Calculated properties

Q: What does r2SCAN+rVV10 give for Ra3PbO in No. 221?
A: The density is 8.37 g/cm^3, the E_compound − E_competing phases is -44 meV/atom, the crystal binding energy relative to isolated atoms is 3.65 eV/atom and the total DOS at the Fermi energy is 0.02 per eV per atom.

Q: What does r2SCAN, of the electrons alone, at long wavelengths give for BaThO3 in No. 74?
A: The real part of the refractive index is 2.000 and the linear birefringence is 0.027.